{"formula": "ZnSe (F-43m) with 6.25% of the Zn atoms replaced by Li (1.4×10²¹ cm⁻³)", "case": "regularly spaced neutral dopants, constrained to the pristine r2SCAN cell, no SO coupling", "xc": "LAK on r2SCAN geometries", "remark": "not checked against measurements", "rigid-band E_V − E_F of the undoped host at the same hole density [eV]": 0.220, "Fermi-level density of states N(E_F) for the same number of holes in rigid host bands [per eV per cm³]": 9.7e+21}
{"formula": "AlP (F-43m) with 6.25% of the Al atoms replaced by Be (1.5×10²¹ cm⁻³)", "case": "regularly spaced neutral dopants, constrained to the pristine r2SCAN cell, no SO coupling", "xc": "TASK on r2SCAN geometries", "remark": "not checked against measurements", "rigid-band E_V − E_F of the undoped host at the same hole density [eV]": 0.213, "Fermi-level density of states N(E_F) for the same number of holes in rigid host bands [per eV per cm³]": 1.1e+22}
{"formula": "vanadium-doped 2H-WS2 (P63/mmc) at a doping level of 5.7×10²⁰ atoms/cm³ (3.12% W-site substitution)", "case": "layered bulk, neutral dopants in a periodic supercell, undoped r2SCAN+rVV10 lattice parameters, without SOC", "xc": "LAK on r2SCAN+rVV10 geometries", "remark": "not checked against measurements", "rigid-band E_V − E_F of the undoped host at the same hole density [eV]": 0.368, "Fermi-level density of states N(E_F) for the same number of holes in rigid host bands [per eV per cm³]": 2.6e+21}
{"formula": "γ-InSe (R3m) doped with As on 6.25% of the Se sites (1.1×10²¹ cm⁻³)", "case": "bulk layered host, neutral dopants in periodic supercell geometry at the site neighboring 3 In (bottom half of the layer in z), lattice held at undoped r2SCAN+rVV10 values, site sym. 3m, w/o SOC", "xc": "HSE06 on r2SCAN+rVV10 geometries", "remark": "not checked against measurements; another form is close in energy, and other methods may prefer it", "Fermi level position below the valence band maximum [eV]": 0.341, "distance of the Fermi level below the bottom of the conduction band [eV]": 1.228}
{"formula": "SiGe (F-43m) with Be replacing 3.12% of the Ge atoms (7.3×10²⁰ cm⁻³)", "case": "long-range-ordered alloy, regularly spaced neutral dopants, constrained to the pristine r2SCAN cell, no SO coupling", "xc": "TASK on r2SCAN geometries", "remark": "not checked against measurements", "valence band maximum relative to the Fermi level in the undoped crystal with the same hole density and a uniform neutralising background [eV]": 0.498}
{"formula": "ZnSe (F-43m) with 6.25% of the Se atoms replaced by As (1.4×10²¹ cm⁻³)", "case": "regularly spaced neutral dopants, constrained to the pristine r2SCAN cell, no SO coupling", "xc": "HSE06 on r2SCAN geometries", "remark": "not checked against measurements", "Fermi level position below the valence band maximum [eV]": 0.167, "distance of the Fermi level below the bottom of the conduction band [eV]": 2.357}
{"formula": "GaAs (F-43m) with Hg on 3.12% of the Ga sites (6.9×10²⁰ cm⁻³)", "case": "periodic array of neutral dopants, at the undoped r2SCAN lattice, no spin-orbit coupling", "xc": "HSE06 on r2SCAN geometries", "remark": "not checked against measurements", "Fermi level position below the valence band maximum [eV]": 0.211, "distance of the Fermi level below the bottom of the conduction band [eV]": 1.390}
{"formula": "InSb (F-43m) with Be replacing 3.12% of the In atoms (4.5×10²⁰ cm⁻³)", "case": "ordered doping with neutral centers, lattice parameters constrained to undoped r2SCAN+rVV10 values, excluding spin-orbit coupling", "xc": "TASK on r2SCAN geometries", "remark": "not checked against measurements", "rigid-band E_V − E_F of the undoped host at the same hole density [eV]": 0.210, "Fermi-level density of states N(E_F) for the same number of holes in rigid host bands [per eV per cm³]": 3.4e+21}
{"formula": "Si_P-doped InAlP2 (P-4m2) at 6.25% site fraction, 1.4×10²¹ Si/cm³", "case": "long-range-ordered alloy, regularly spaced neutral dopants, constrained to the pristine r2SCAN cell, no SO coupling", "xc": "TASK on r2SCAN geometries", "remark": "not checked against measurements", "valence band maximum relative to the Fermi level in the undoped crystal with the same hole density and a uniform neutralising background [eV]": 0.303}